bare amorphous Al2O3, surface Al atom (bonded to 3 O, and to C of the adsorbate; 0.2 Å below the adsorbate-free surface's top heavy atom) beside reacted GaMe3 (split into C2H6Ga (on O) and CH3 (on Al)), coverage 0.90 per nm² | HSE06 ΔSCF on r²SCAN+rVV10 geometries (remark: its lab check passed, but had no case like this; one small patch, and a learned potential made the glass; its calibration, in a metal, may not carry over; other products may be lower) | core-level Al 2p3/2 binding energy (from the vacuum level of the adsorbate-free surface, calibrated to one measured line): 78.95 eV
(0001) surface of AlN with three fluorine atoms for every four outermost aluminum atoms, surface Al atom (bonded to F and 3 N; 1.7 Å below the adsorbate-free surface's top heavy atom; one of 3 alike) beside intact adsorbed pyridine, areal coverage of 1.00 per square nanometer | r²SCAN ΔSCF on r²SCAN+rVV10 geometries (remark: its lab check passed, but had no case like this; the slab has an unscreened polarization field; the slab's own field lowers the top's lines by roughly 0.55 eV against the substrate's; its calibration, in a metal, may not carry over; a bond of the surface opens) | core-level Al 2p3/2 binding energy (from the vacuum level of the adsorbate-free surface, calibrated to one measured line): 79.75 eV
pristine Al(111), surface Al atom (bonded to 6 Al, and to Cl of the adsorbate; 0.4 Å above the adsorbate-free surface's top heavy atom) beside reacted Si2Cl6 (split into Cl5Si2 (on Al) and Cl (on Al)), areal coverage of 0.91 per square nanometer | r²SCAN ΔSCF on r²SCAN+rVV10 geometries (remark: its lab check passed, but had no case like this; other products may be lower) | core-level Al 2p3/2 binding energy (from the Fermi level, calibrated to one measured line): 73.03 eV | core-level Al 2p3/2 binding-energy shift (relative to the substrate's own line): 0.38 eV | initial-state part of the Al 2p3/2 shift (relative to the substrate's own line): 0.32 eV | final-state (screening) part of the Al 2p3/2 shift (relative to the substrate's own line): 0.06 eV
Ru(0001) slab with H adatoms in threefold fcc sites at full monolayer coverage, Al atom (in a molecule with no bond to the surface; bonded to 3 C) of intact adsorbed AlEt3, areal coverage of 0.99 per square nanometer | RPBE ΔSCF on r²SCAN+rVV10 geometries (remark: its lab check passed, but had no case like this; its calibration, in a metal, may not carry over; a charge-transfer final state, so the main line may lie higher) | core-level Al 2p3/2 binding energy (from the Fermi level, calibrated to one measured line): 72.21 eV